With r2SCAN+rVV10, we obtain for ZrO2, tetragonal, S.G. P42/nmc (in-plane cell vectors of the polar phase's (001) plane scaled by +1% biaxial strain, own orientation of lowest energy) (remark: not checked against measurements) a mean optical permittivity of 5.06.
With r2SCAN+rVV10, we obtain for tetragonal (P42/nmc) Hf0.5Zr0.5O2 with Ce on 6.25% of the cation sites (clamped to the polar phase's (001) plane at -1% biaxial strain, in its own lowest orientation, one quasi-random Hf15Zr15Ce2O64 cell) (remark: not checked against measurements) a mean optical permittivity of 5.07.
With DFT (LDA), we obtain for tetragonal (P42/nmc) HfO2 with Mg on 3.12% of the cation sites and compensating vacancies on 1.56% of the O sites (clamped to the polar phase's (111) plane at +2% biaxial strain, in its own lowest orientation, one quasi-random Hf31MgO63 cell) (remark: not checked against measurements; the tetragonal cell is distorted, and is tetragonal only on average) a mean optical permittivity of 5.04.
Calculations on vacancy-compensated Mg-doped HfO2 (monoclinic, P21/c) with 9.38% Mg on cation sites and 4.69% vacancies on O sites (fully relaxed Hf29Mg3O61 supercell, one special quasi-random structure) with DFT-PBEsol (remark: not checked against measurements) yield a mean optical permittivity of 4.72.
With r2SCAN+rVV10, we obtain for vacancy-compensated Sb-doped Hf0.5Zr0.5O2 (monoclinic, P21/c) with 6.25% Sb on cation sites and 1.56% vacancies on O sites (fully relaxed Hf15Zr15Sb2O63 supercell, one special quasi-random structure) (remark: not checked against measurements) a mean optical permittivity of 4.87.
With DFT-PBEsol, we obtain for P42/nmc tetragonal HfO2, In on 6.25% of cation sites, compensating O vacancies on 1.56% of O sites (epitaxially strained to the (111) plane of the polar phase at 0% biaxial strain, in its own lowest-energy orientation, single Hf30In2O63 SQS) (remark: not checked against measurements; the tetragonal cell is distorted, and is tetragonal only on average) a mean optical permittivity of 5.11.
Calculations on tetragonal (P42/nmc) ZrO2 with Ca on 3.12% of the cation sites and Ta on 6.25% of the cation sites (stress-free, one quasi-random Zr29Ta2CaO64 cell) with DFT-PBEsol (remark: not checked against measurements) yield a mean optical permittivity of 5.57.
With DFT-r2SCAN, we obtain for P42/nmc tetragonal Hf0.5Zr0.5O2, Dy on 18.8% of cation sites, compensating O vacancies on 4.69% of O sites (fully relaxed Hf13Zr13Dy6O61 supercell, one special quasi-random structure) (remark: not checked against measurements; the tetragonal cell is distorted, and is tetragonal only on average; nearer to cubic than to tetragonal) a mean optical permittivity of 4.73.